Relaxed structures from a DFT study of Ta substituting for Si at the (113) twin boundary in C54 TiSi2

They can include metastable forms and reference structures, such as a clean host or a free molecule. Learned potentials proposed many of the starting structures, and made any amorphous part.

A periodic cell (Si95TaTi48), relaxed in r2SCAN with the first 20 atoms held:
144
Lattice="9.5151 0 0 3.6002 7.5218 0 0 0 28.5201" pbc="T T T"
Si 4.846 6.03 0.62
Si 9.604 6.03 0.62
Si 2.332 2.714 0.798
Si 7.089 2.714 0.798
Si 7.17 7.119 0.988
Si 11.927 7.119 0.988
Ti 4.736 3.611 1.325
Ti 9.494 3.611 1.325
Ti 1.089 0.76 1.959
Ti 5.847 0.76 1.959
Si 5.851 3.106 26.731
Si 10.609 3.106 26.731
Si 4.641 5.986 26.879
Si 9.398 5.986 26.879
Ti 3.598 1.864 27.319
Ti 8.355 1.864 27.319
Si 1.187 0.91 28.019
Si 5.945 0.91 28.019
Ti 2.397 4.916 28.019
Ti 7.155 4.916 28.019
Si 2.342 4.87 2.133
Si 7.101 4.87 2.132
Si 3.522 1.9 2.764
Si 8.278 1.903 2.766
Si 4.783 5.929 3.016
Si 9.542 5.929 3.015
Si 5.918 3.083 3.51
Si 10.675 3.082 3.513
Ti 7.129 7.061 3.667
Ti 11.888 7.062 3.67
Ti 3.519 4.173 4.309
Ti 8.276 4.175 4.307
Si 1.115 0.728 4.503
Si 5.869 0.73 4.493
Si 5.912 5.339 5.131
Si 10.671 5.339 5.128
Si 3.547 1.822 5.27
Si 8.316 1.83 5.273
Si 3.575 6.448 5.854
Si 8.334 6.451 5.85
Ti 5.91 2.973 6.048
Ti 10.666 2.974 6.051
Ti 7.085 0.081 6.631
Ti 2.321 0.076 6.664
Si 8.264 4.142 6.848
Si 3.51 4.138 6.851
Si 4.673 1.223 7.422
Si 9.433 1.234 7.45
Si 5.96 5.23 7.616
Si 10.71 5.247 7.616
Si 2.365 2.337 8.174
Si 7.126 2.345 8.179
Ti 3.558 6.392 8.398
Ti 8.289 6.396 8.4
Ti 4.724 3.497 9.004
Ti 9.478 3.501 8.995
Si 7.059 0.037 9.161
Si 2.265 0.044 9.271
Si 7.047 4.637 9.802
Si 2.333 4.663 9.782
Si 4.753 1.124 9.925
Si 9.507 1.159 9.973
Si 9.553 5.747 10.526
Si 4.771 5.726 10.604
Ti 2.319 2.337 10.69
Ti 7.075 2.3 10.718
Ti 7.221 6.775 11.311
Ti 11.862 6.867 11.287
Si 4.697 3.432 11.569
Si 9.482 3.479 11.567
Si 5.92 0.503 12.048
Ta 1.278 0.371 12.24
Si 2.356 4.493 12.346
Si 3.65 1.529 12.61
Si 8.457 1.571 12.631
Si 7.215 4.381 12.555
Ti 9.411 5.744 13.118
Ti 4.627 5.46 13.218
Si 11.945 6.703 13.732
Ti 5.905 2.538 13.77
Ti 10.75 2.692 13.783
Si 6.86 6.65 13.76
Si 8.149 1.429 14.913
Si 3.626 1.466 14.916
Si 10.806 4.839 15.046
Si 1.209 0.34 15.107
Si 6.123 4.724 15.092
Si 5.943 0.28 15.301
Ti 8.435 3.815 15.648
Ti 3.667 3.856 15.641
Ti 7.32 6.72 16.218
Ti 12.081 6.716 16.218
Si 1.306 2.623 16.379
Si 6.054 2.578 16.429
Si 4.884 5.585 17.032
Si 9.623 5.589 17.029
Si 3.595 1.56 17.302
Si 8.361 1.552 17.292
Si 2.466 4.416 17.79
Si 7.22 4.416 17.788
Ti 1.255 0.426 17.897
Ti 6.013 0.424 17.967
Ti 4.855 3.33 18.585
Ti 9.616 3.319 18.567
Si 7.271 6.767 18.768
Si 12.015 6.759 18.765
Si 2.457 2.162 19.401
Si 7.224 2.171 19.401
Si 4.817 5.686 19.537
Si 9.574 5.676 19.537
Si 4.788 1.067 20.121
Si 9.554 1.056 20.098
Ti 2.452 4.538 20.323
Ti 7.209 4.539 20.327
Ti 6.039 7.441 20.905
Ti 10.795 7.441 20.901
Si 4.847 3.384 21.123
Si 9.606 3.377 21.114
Si 3.681 6.299 21.691
Si 8.439 6.299 21.695
Si 2.398 2.282 21.893
Si 7.157 2.28 21.892
Si 5.98 5.19 22.448
Si 10.735 5.187 22.444
Ti 4.802 1.132 22.662
Ti 9.562 1.131 22.655
Ti 3.619 4.051 23.262
Ti 8.377 4.05 23.259
Si 6.049 7.5 23.449
Si 10.808 7.497 23.446
Si 6.018 2.891 24.071
Si 10.774 2.89 24.07
Si 3.586 6.421 24.209
Si 8.345 6.418 24.21
Si 3.564 1.79 24.782
Si 8.322 1.789 24.779
Ti 6.01 5.24 24.983
Ti 10.768 5.24 24.981
Ti 1.211 0.691 25.587
Ti 5.969 0.691 25.586
Si 3.622 4.054 25.831
Si 8.38 4.053 25.83
Si 7.16 7.054 26.374
Si 11.918 7.053 26.373

A periodic cell (Si95TaTi48), relaxed in r2SCAN with the first 20 atoms held:
144
Lattice="9.5151 0 0 3.6002 7.5218 0 0 0 28.5201" pbc="T T T"
Si 4.846 6.03 0.62
Si 9.604 6.03 0.62
Si 2.332 2.714 0.798
Si 7.089 2.714 0.798
Si 7.17 7.119 0.988
Si 11.927 7.119 0.988
Ti 4.736 3.611 1.325
Ti 9.494 3.611 1.325
Ti 1.089 0.76 1.959
Ti 5.847 0.76 1.959
Si 5.851 3.106 26.731
Si 10.609 3.106 26.731
Si 4.641 5.986 26.879
Si 9.398 5.986 26.879
Ti 3.598 1.864 27.319
Ti 8.355 1.864 27.319
Si 1.187 0.91 28.019
Si 5.945 0.91 28.019
Ti 2.397 4.916 28.019
Ti 7.155 4.916 28.019
Si 2.345 4.867 2.13
Si 7.102 4.866 2.131
Si 3.522 1.89 2.758
Si 8.279 1.893 2.76
Si 4.788 5.922 3.013
Si 9.543 5.923 3.011
Si 5.926 3.068 3.506
Si 10.683 3.069 3.504
Ti 7.135 7.049 3.668
Ti 11.893 7.052 3.663
Ti 3.528 4.156 4.298
Ti 8.285 4.157 4.3
Si 1.119 0.716 4.49
Si 5.88 0.712 4.493
Si 5.924 5.313 5.12
Si 10.683 5.314 5.107
Si 3.568 1.807 5.263
Si 8.324 1.807 5.264
Si 3.592 6.425 5.83
Si 8.349 6.42 5.84
Ti 5.925 2.946 6.044
Ti 10.682 2.951 6.039
Ti 2.343 0.045 6.62
Ti 7.101 0.046 6.63
Si 3.528 4.112 6.835
Si 8.276 4.106 6.839
Si 4.696 1.189 7.419
Si 9.455 1.198 7.419
Si 5.97 5.21 7.614
Si 10.702 5.212 7.584
Si 2.399 2.3 8.15
Si 7.153 2.298 8.166
Ti 3.563 6.367 8.367
Ti 8.326 6.358 8.389
Ti 4.752 3.44 8.974
Ti 9.498 3.454 8.974
Si 2.308 0 9.158
Si 10.696 7.497 9.195
Si 2.33 4.606 9.697
Si 7.103 4.606 9.793
Si 4.791 1.065 9.931
Si 9.526 1.078 9.934
Si 4.785 5.733 10.492
Si 9.541 5.725 10.544
Ti 2.347 2.233 10.681
Ti 7.105 2.255 10.694
Ti 7.128 6.815 11.293
Ti 11.924 6.814 11.366
Si 4.788 3.44 11.532
Si 9.466 3.442 11.538
Si 2.499 4.342 12.084
Si 6.001 0.416 12.162
Si 1.169 0.496 12.198
Si 7.227 4.406 12.449
Si 3.766 1.503 12.555
Si 8.469 1.557 12.598
Ti 4.713 5.641 13.027
Ti 9.47 5.601 13.125
Ti 5.95 2.575 13.726
Ti 10.752 2.823 13.738
Si 7.068 6.649 13.707
Si 11.884 5.681 13.931
Si 3.511 1.531 14.822
Si 1.162 0.501 14.942
Si 8.306 1.47 14.851
Si 5.977 4.798 15.015
Si 6.136 0.214 15.101
Ti 8.249 3.847 15.576
Ti 3.611 3.951 15.61
Ta 10.326 5.282 15.866
Ti 7.228 6.778 16.142
Ti 12.323 6.875 16.228
Si 5.859 2.48 16.295
Si 10.751 2.7 16.325
Si 4.928 5.593 17.083
Si 3.501 1.635 17.206
Si 8.286 1.636 17.262
Si 6.953 4.069 17.746
Si 8.706 5.541 17.738
Si 2.446 4.542 17.803
Ti 5.987 0.417 17.914
Ti 1.194 0.512 17.892
Ti 4.754 3.354 18.556
Ti 9.592 3.36 18.583
Si 7.104 6.996 18.726
Si 11.962 6.824 18.771
Si 7.192 2.146 19.426
Si 2.433 2.194 19.395
Si 4.79 5.697 19.57
Si 9.685 5.63 19.82
Si 4.795 1.081 20.109
Si 9.531 1.08 20.114
Ti 2.459 4.556 20.336
Ti 7.211 4.565 20.297
Ti 6.018 7.465 20.91
Ti 10.792 7.498 20.936
Si 4.847 3.399 21.114
Si 9.6 3.367 21.152
Si 3.665 6.324 21.711
Si 8.377 6.338 21.722
Si 2.387 2.3 21.898
Si 7.133 2.328 21.911
Si 5.973 5.2 22.437
Si 10.731 5.202 22.464
Ti 4.796 1.159 22.66
Ti 9.547 1.153 22.664
Ti 3.614 4.066 23.262
Ti 8.37 4.072 23.273
Si 6.043 7.512 23.454
Si 10.803 7.512 23.465
Si 6.011 2.904 24.088
Si 10.772 2.898 24.086
Si 3.58 6.43 24.22
Si 8.341 6.434 24.228
Si 3.56 1.8 24.785
Si 8.317 1.802 24.788
Ti 6.006 5.254 24.978
Ti 10.763 5.251 24.986
Ti 1.207 0.697 25.589
Ti 5.964 0.7 25.591
Si 3.618 4.059 25.833
Si 8.375 4.059 25.837
Si 7.155 7.058 26.383
Si 11.914 7.057 26.382

A slab (Si95TaTi48), relaxed in r2SCAN with the first 20 atoms held:
144
Lattice="9.5151 0 0 3.6002 7.5218 0 0 0 40.75" pbc="T T F"
Si 5.832 3.123 18.405
Si 10.589 3.123 18.405
Si 4.633 6.003 18.535
Si 9.391 6.003 18.535
Ti 3.577 1.875 18.972
Ti 8.335 1.875 18.972
Si 1.158 0.936 19.682
Si 5.915 0.936 19.682
Ti 2.395 4.929 19.682
Ti 7.152 4.929 19.682
Si 4.847 6.037 20.796
Si 9.605 6.037 20.796
Si 2.337 2.722 20.983
Si 7.095 2.722 20.983
Si 7.171 7.128 21.169
Si 11.928 7.128 21.169
Ti 4.743 3.61 21.492
Ti 9.501 3.61 21.492
Ti 1.103 0.764 22.145
Ti 5.861 0.764 22.145
Si 3.716 1.551 6.421
Si 8.023 1.479 6.529
Si 6.092 4.71 6.454
Si 4.664 6.527 6.74
Si 5.815 0.415 7.07
Ta 1.171 1.622 7.236
Ti 8.323 3.842 7.298
Ti 3.735 3.953 7.265
Si 10.799 4.216 7.462
Ti 7.095 6.809 7.83
Ti 11.937 6.725 7.853
Si 5.99 2.693 7.953
Si 9.403 5.782 8.552
Si 3.414 1.684 8.838
Si 8.471 1.534 8.89
Si 4.976 5.51 8.87
Si 7.177 4.453 9.43
Si 2.536 4.514 9.501
Ti 5.956 0.511 9.63
Ti 1.235 0.415 9.657
Ti 9.613 3.377 10.127
Ti 4.818 3.341 10.218
Si 7.233 6.829 10.411
Si 11.971 6.812 10.4
Si 2.433 2.207 11.049
Si 7.23 2.232 11.006
Si 9.538 5.731 11.135
Si 4.741 5.694 11.278
Si 4.747 1.106 11.774
Si 9.506 1.107 11.761
Ti 2.397 4.58 11.983
Ti 7.184 4.584 11.97
Ti 10.76 7.489 12.541
Ti 5.998 7.485 12.565
Si 9.564 3.429 12.729
Si 4.819 3.418 12.779
Si 8.415 6.335 13.333
Si 3.615 6.337 13.374
Si 2.36 2.323 13.546
Si 7.118 2.329 13.523
Si 5.951 5.224 14.097
Si 10.691 5.22 14.096
Ti 4.769 1.168 14.31
Ti 9.523 1.173 14.304
Ti 3.591 4.08 14.922
Ti 8.349 4.081 14.906
Si 2.418 0.009 15.103
Si 7.175 0.014 15.095
Si 5.996 2.914 15.72
Si 10.745 2.915 15.721
Si 3.564 6.445 15.875
Si 8.314 6.448 15.859
Si 3.536 1.815 16.438
Si 8.296 1.813 16.436
Ti 5.989 5.262 16.633
Ti 10.745 5.263 16.631
Ti 1.19 0.714 17.246
Ti 5.946 0.714 17.243
Si 3.606 4.074 17.488
Si 8.364 4.074 17.484
Si 7.144 7.066 18.03
Si 11.899 7.069 18.027
Si 2.359 4.873 22.313
Si 7.116 4.873 22.313
Si 3.531 1.902 22.946
Si 8.288 1.903 22.947
Si 4.797 5.928 23.192
Si 9.555 5.929 23.192
Si 5.938 3.076 23.69
Si 10.695 3.076 23.69
Ti 7.149 7.059 23.85
Ti 11.906 7.059 23.849
Ti 3.537 4.167 24.487
Ti 8.294 4.167 24.487
Si 1.135 0.722 24.681
Si 5.892 0.722 24.681
Si 5.935 5.322 25.294
Si 10.693 5.322 25.295
Si 3.59 1.814 25.456
Si 8.347 1.814 25.456
Si 3.602 6.434 26.025
Si 8.359 6.434 26.025
Ti 5.944 2.955 26.239
Ti 10.702 2.955 26.239
Ti 2.353 0.064 26.827
Ti 7.111 0.064 26.827
Si 3.537 4.113 27.023
Si 8.295 4.113 27.023
Si 4.708 1.211 27.62
Si 9.466 1.211 27.62
Si 5.956 5.232 27.771
Si 10.713 5.232 27.771
Si 2.408 2.305 28.387
Si 7.166 2.305 28.387
Ti 3.584 6.38 28.567
Ti 8.341 6.38 28.567
Ti 4.761 3.462 29.155
Ti 9.518 3.462 29.155
Si 5.946 7.505 29.391
Si 10.703 7.505 29.391
Si 2.343 4.603 29.873
Si 7.101 4.603 29.873
Si 4.792 1.081 30.144
Si 9.55 1.081 30.144
Si 4.756 5.742 30.722
Si 9.514 5.742 30.722
Ti 2.425 2.243 30.959
Ti 7.182 2.243 30.959
Ti 7.084 6.908 31.614
Ti 11.841 6.908 31.614
Si 4.834 3.434 31.695
Si 9.592 3.434 31.695
Si 2.539 4.46 32.239
Si 7.297 4.46 32.239
Si 1.027 0.502 32.33
Si 5.785 0.502 32.331
Si 3.874 1.882 33.248
Si 8.631 1.882 33.248
Ti 4.718 5.644 33.245
Ti 9.476 5.644 33.245
Ti 1.47 2.778 33.713
Ti 6.227 2.779 33.714
Si 7.046 5.504 34.253
Si 11.804 5.504 34.253

A slab (Si95TaTi48), relaxed in r2SCAN with the first 20 atoms held:
144
Lattice="9.5151 0 0 3.6002 7.5218 0 0 0 40.75" pbc="T T F"
Si 5.832 3.123 18.405
Si 10.589 3.123 18.405
Si 4.633 6.003 18.535
Si 9.391 6.003 18.535
Ti 3.577 1.875 18.972
Ti 8.335 1.875 18.972
Si 1.158 0.936 19.682
Si 5.915 0.936 19.682
Ti 2.395 4.929 19.682
Ti 7.152 4.929 19.682
Si 4.847 6.037 20.796
Si 9.605 6.037 20.796
Si 2.337 2.722 20.983
Si 7.095 2.722 20.983
Si 7.171 7.128 21.169
Si 11.928 7.128 21.169
Ti 4.743 3.61 21.492
Ti 9.501 3.61 21.492
Ti 1.103 0.764 22.145
Ti 5.861 0.764 22.145
Si 4.006 1.313 6.348
Si 8.64 1.401 6.477
Si 5.92 4.951 6.567
Si 10.658 4.887 6.66
Ta 1.589 0.461 6.957
Si 6.179 0.484 7.076
Ti 3.583 3.814 7.206
Ti 8.333 3.861 7.248
Ti 11.962 6.755 7.85
Ti 7.346 6.681 7.875
Si 10.669 2.745 8.041
Si 5.942 2.751 7.956
Si 4.808 5.703 8.55
Si 9.612 5.645 8.669
Si 3.53 1.559 8.79
Si 8.361 1.611 8.86
Si 2.387 4.463 9.391
Si 7.115 4.455 9.424
Ti 1.21 0.48 9.64
Ti 5.952 0.487 9.638
Ti 4.778 3.348 10.186
Ti 9.561 3.367 10.251
Si 7.22 6.802 10.428
Si 11.966 6.819 10.402
Si 2.435 2.224 11.012
Si 7.176 2.222 11.016
Si 4.767 5.714 11.141
Si 9.514 5.721 11.186
Si 4.727 1.111 11.771
Si 9.488 1.121 11.778
Ti 2.414 4.578 11.958
Ti 7.173 4.574 11.974
Ti 10.748 7.485 12.543
Ti 5.987 7.482 12.551
Si 4.811 3.422 12.76
Si 9.568 3.424 12.787
Si 3.641 6.332 13.33
Si 8.393 6.337 13.348
Si 2.36 2.323 13.528
Si 7.121 2.323 13.532
Si 5.94 5.22 14.091
Si 10.706 5.223 14.093
Ti 4.764 1.17 14.309
Ti 9.528 1.163 14.314
Ti 3.587 4.079 14.917
Ti 8.341 4.084 14.922
Si 2.417 0.012 15.098
Si 7.174 0.015 15.094
Si 5.99 2.914 15.719
Si 10.745 2.916 15.719
Si 3.56 6.449 15.856
Si 8.32 6.45 15.862
Si 3.537 1.815 16.438
Si 8.293 1.816 16.438
Ti 5.988 5.263 16.629
Ti 10.746 5.264 16.63
Ti 1.188 0.713 17.244
Ti 5.946 0.714 17.244
Si 3.605 4.074 17.485
Si 8.362 4.073 17.488
Si 7.143 7.068 18.028
Si 11.902 7.067 18.025
Si 2.359 4.873 22.313
Si 7.117 4.873 22.313
Si 3.53 1.902 22.947
Si 8.288 1.902 22.947
Si 4.797 5.929 23.193
Si 9.555 5.929 23.193
Si 5.938 3.076 23.69
Si 10.696 3.076 23.69
Ti 7.149 7.059 23.85
Ti 11.906 7.059 23.85
Ti 3.537 4.167 24.487
Ti 8.294 4.167 24.487
Si 1.135 0.722 24.682
Si 5.893 0.722 24.681
Si 5.936 5.321 25.294
Si 10.693 5.322 25.295
Si 3.59 1.814 25.456
Si 8.347 1.814 25.456
Si 3.602 6.434 26.025
Si 8.36 6.434 26.025
Ti 5.945 2.955 26.239
Ti 10.702 2.955 26.239
Ti 2.353 0.064 26.827
Ti 7.111 0.064 26.827
Si 3.537 4.113 27.023
Si 8.295 4.113 27.023
Si 4.709 1.211 27.62
Si 9.466 1.211 27.62
Si 5.956 5.232 27.771
Si 10.714 5.232 27.771
Si 2.409 2.306 28.387
Si 7.166 2.306 28.387
Ti 3.584 6.38 28.567
Ti 8.341 6.38 28.567
Ti 4.761 3.462 29.155
Ti 9.518 3.462 29.155
Si 5.946 7.505 29.391
Si 10.703 7.505 29.391
Si 2.343 4.603 29.873
Si 7.1 4.603 29.873
Si 4.792 1.081 30.144
Si 9.55 1.081 30.144
Si 4.756 5.742 30.722
Si 9.514 5.742 30.722
Ti 2.425 2.243 30.959
Ti 7.182 2.243 30.959
Ti 7.084 6.908 31.614
Ti 11.841 6.908 31.614
Si 4.835 3.434 31.695
Si 9.592 3.434 31.695
Si 2.54 4.46 32.239
Si 7.297 4.46 32.239
Si 1.027 0.502 32.331
Si 5.785 0.502 32.331
Si 3.874 1.882 33.248
Si 8.631 1.882 33.248
Ti 4.718 5.644 33.245
Ti 9.476 5.644 33.245
Ti 1.47 2.779 33.714
Ti 6.227 2.779 33.714
Si 7.046 5.504 34.253
Si 11.804 5.504 34.253
